DFT-r2SCAN run on Sc2AsO2 [I4/mmm] finished: elastic constant C11 = 180 GPa, elastic constant C12 = 106 GPa, elastic constant C13 = 36.0 GPa, elastic constant C33 = 173 GPa, elastic constant C44 = 6.4 GPa, elastic constant C66 = 82.4 GPa
DFT-r2SCAN run on RuCuSn4 [#140] finished: ħω_p = 3.77 eV, root mean square (RMS) electron velocity on the Fermi surface = 5.03 ×10⁵ m/s, electrical resistivity times electron MFP = 18.9 ×10⁻¹⁶ Ω m², minimum plasma energy ħω_p = 3.54 eV, maximum plasma energy ħω_p = 4.20 eV, product of resistivity and electron mean free path along the most favourable axis = 15.2 ×10⁻¹⁶ Ω m²
r2SCAN + SOC run on BaIn2Te4 [#87] finished: energy separation of the spin-split valence bands = 0.00 meV, valence-band spin-splitting constant = 0.00 eV Å, conduction-electron spin splitting = 0.00 meV, spin-splitting strength α in the conduction band = 0.00 eV Å
DFT-r2SCAN run on KBi(NO3)Cl3 [P21/c] finished: calculated direct band gap = 3.93 eV, calculated band gap including spin-orbit coupling = 3.28 eV
DFT-r2SCAN run on Fe3GaSn2 [P6/mmm] finished: V/N = 17.1 A^3/atom
DFT-r2SCAN run on NiAuSe2 [P63/mmc] finished: intensity reflection coefficient at 450 nm = 32 %, intensity reflection coefficient at 550 nm = 42 %, intensity reflection coefficient at 633 nm = 35 %, intensity reflection coefficient at 650 nm = 33 %
r2SCAN+U run on FeNb3(PO4)6 [#146] finished: relative change in magnetic moment per unit volumetric strain, (dM/M)/(dV/V) = 0.01, hydrostatic bulk modulus = 66.2 GPa
r2SCAN+rVV10 run on C11H17NO9Zn [#1] finished: elastic constant C44 = 11.9 GPa, elastic constant C55 = 6.8 GPa, elastic constant C66 = 11.3 GPa, elastic constant C14 = -2.1 GPa, elastic constant C15 = 2.5 GPa, elastic constant C16 = -1.0 GPa
r2SCAN+rVV10 run on AuSe2O5 [C2/c] finished: heat of formation = -0.56 eV per atom
DFT-r2SCAN run on Zr5Ru4Ag [#123] finished: average imaginary part of the interband relative permittivity (800–2500 nm) = 39
DFT-r2SCAN run on Sr2ZnPtO6 [I4/m] finished: absolute value of the spin moment μS at the Pt site (SOC included) = 0.45 μ_B, absolute value of the spin moment μS at the O site (SOC included) = 0.14 μ_B, net spin magnetic moment including spin–orbit interaction = 1.51 μB per formula unit
r2SCAN+rVV10 run on CdSnAsP [#24] finished: elastic constant C11 = 84.1 GPa, elastic constant C12 = 50.1 GPa, elastic constant C13 = 50.4 GPa, elastic constant C22 = 88.7 GPa, elastic constant C23 = 51.1 GPa, elastic constant C33 = 84.9 GPa
DFT-r2SCAN run on SrNiPdGa [#160] finished: interband ε2 at 0.5 eV = 23, interband ε2 at 0.75 eV = 8.9, interband ε2 at 1 eV = 7.5, interband ε2 at 1.25 eV = 19, interband ε2 at 1.5 eV = 12, interband ε2 at 2 eV = 10
DFT-r2SCAN run on Rb5Au2I [#140] finished: on-site magnetic moment m_I = 0.03 μ_B
r2SCAN+rVV10 run on Cs2PbBi [#57] finished: electron occupation of the 6s subshell per bismuth atom = 1.8, mean energy of the filled bismuth 6s states measured from the Fermi level = -10.72 eV, electron occupation of the 6p subshell per bismuth atom = 4.0, mean energy of the filled bismuth 6p states measured from the Fermi level = -1.92 eV
DFT-r2SCAN run on LaScAu4Zn2 [R-3m] finished: NN Au–Zn separation = 2.72 angstrom, NN Sc–Au separation = 2.77 angstrom, NN La–Au separation = 3.12 angstrom
DFT-r2SCAN run on Ba2AuAl2 [#15] finished: heat of formation = -0.43 eV per atom
r2SCAN + SOC run on Cu2Ga2Se3S [C2] finished: spin-orbit split-off energy = 0.096 eV, energy separation of the spin-split valence bands = 4 meV, valence-band spin-splitting constant = 0.27 eV Å, conduction-electron spin splitting = 1 meV, spin-splitting strength α in the conduction band = 0.23 eV Å
r2SCAN+rVV10 run on Ba2InBiSb [P21/m] finished: interband ε2 at 3 eV = 13, interband ε2 at 5 eV = 6.5
DFT-r2SCAN run on Mg6AuZn5 [#10] finished: V/N = 17.3 A^3/atom
DFT-r2SCAN run on ScZrPt6 [#123] finished: intensity reflection coefficient at 450 nm = 62 %, intensity reflection coefficient at 550 nm = 55 %, intensity reflection coefficient at 633 nm = 60 %, intensity reflection coefficient at 650 nm = 59 %
DFT-r2SCAN run on LaPd3S4 [Pm-3n] finished: zz component of the La electric-field-gradient tensor in its principal axis system = 0.00 ×10²¹ V/m², zz component of the S electric-field-gradient tensor in its principal axis system = -13.4 ×10²¹ V/m², EFG asymmetry parameter η at the S site = 0.00, magnitude of CQ(S) = 22.4 MHz, frequency of the uppermost S NQR line = 11.2 MHz
DFT-r2SCAN run on Ca5Ag4Al [#123] finished: NN Ca–Ag separation = 3.18 angstrom, NN Ca–Al separation = 3.22 angstrom
r2SCAN+rVV10 run on TlNpCl6 [P-31c] finished: Js = 0.094 T
r2SCAN+rVV10 run on BaAgZnBi2 [I-4m2] finished: average QTAIM charge of Ba = 1.28 e, average QTAIM charge of Ag = -0.18 e, average QTAIM charge of Zn = 0.20 e, average QTAIM charge of Bi = -0.65 e
DFT-r2SCAN run on Y2Co2SiC [#71] finished: average QTAIM charge of Y = 1.72 e, average QTAIM charge of Co = -0.70 e, average QTAIM charge of Si = -0.42 e, average QTAIM charge of C = -1.63 e
DFT-HSE06 run on AgCd2GaO4 [I-42m] finished: calculated band gap Eg = 1.09 eV
DFT-r2SCAN run on YAgIn [#194] finished: heat of formation = -0.49 eV per atom
DFT-HSE06 run on Na2V3Br8 [#166] finished: max abs(m) in V atomic spheres = 2.59 μ_B
DFT-r2SCAN run on Pb4VO5(BO3) [#14] finished: NN B–O separation = 1.37 angstrom, NN V–O separation = 1.70 angstrom, NN Pb–O separation = 2.25 angstrom
r2SCAN shifted to the HSE06 gap run on La9InGe3S21 [#146] finished: direct optical absorption onset E_onset at 1 μm⁻¹ = 3.15 eV, calculated offset of the absorption onset above the band gap = 0.28 eV, direct optical absorption onset E_onset at 10 μm⁻¹ = 3.58 eV, direct absorption coefficient at 589 nm = 0.00 per μm, maximum theoretical PV efficiency for a 0.5-micrometer-thick absorber (direct absorption only) = 3.0 %
DFT-r2SCAN run on V4FeRh [#123] finished: V-3d N(EF) per eV per V atom = 0.87, Fe-3d N(EF) per eV per Fe atom = 0.23, Rh-4d N(EF) per eV per Rh atom = 0.42